Simulation summary

At the r2SCAN level, CuPdAsS2 [Cmc21] shows a mean Bader basin volume (Cu) of 12.9 Å³, a mean Bader basin volume (Pd) of 16.0 Å³, a mean Bader basin volume (As) of 17.5 Å³ and a mean Bader basin volume (S) of 20.9 Å³.
At the r2SCAN level, MnNi14Ge [P4/mmm] shows a formation energy of -0.08 eV per atom.